Compound  Symmetry  Method  Calculated band gap with SOC [eV]  Crystallographic density Dx [g/cm³]
RbK3Nb3SbO12  Cm  PBE0  4.46  5.17